Simulation summary

r2SCAN+SOC gives a Hg(Al) center (next to 10 Al and 2 Ta) in Al7Ta (Fm-3m, cubic) (1 in 56) a density of states within about 0.4 eV of the Fermi level of 0.574 states/eV per atom.